DFT results

P in place of one Si atom 1.9 Å below the Si-terminated PtSi(011) surface, axes b < a < c by rev-vdW-DF2 (remark: this method missed its lab check on pure metals) -> substitution energy (P taken from gaseous PH3 minus 3/2 H2, Si returned to solid Si) 0.48 eV, segregation energy (from the like site 5.1 Å deep, negative if this site is favored) -0.17 eV
Si, W_i, charge +1, spin 1/2, about C3v symmetry, nucleus: W with 10 Si at 2.43 to 2.79 Å, part of the defect and with the most spin by PBEsol on HSE06 geometries (remark: transition-metal guests' couplings missed their lab check; sensitive to the k-mesh; rough, as it's sensitive to the k-mesh; the orbital term is left out, and may be large; the isotropic part lacks core polarization) -> axial ¹⁸³W hyperfine coupling b (A∥ = a + 2b) 3.45 MHz
inverse perovskite Ca3TlN, r2SCAN structure by PBEsol + Boltzmann transport with a constant relaxation time (remark: the same calculation in r2SCAN missed its lab check on Hall coefficients for a constant mean free path; the mean Hall coefficient's sign depends on the scattering that is assumed) -> ordinary weak-field Hall coefficient at 295 K (negative if electron-like) 3.66 ×10⁻¹⁰ m³/C
O(2×2)/Ru(0001) surface with hcp-site O at 1/4 ML coverage, surface Ru atom (bonded to 9 Ru, and to F of the adsorbate; 1.2 Å below the adsorbate-free surface's top heavy atom) beside intact adsorbed HF, coverage 0.99 per nm² by RPBE ΔSCF on r2SCAN+rVV10 geometries (remark: its lab check passed, but had no case like this) -> core-level Ru 3d5/2 binding energy (from the Fermi level, calibrated to one measured line) 279.61 eV, core-level Ru 3d5/2 binding-energy shift (relative to the substrate's own line) -0.38 eV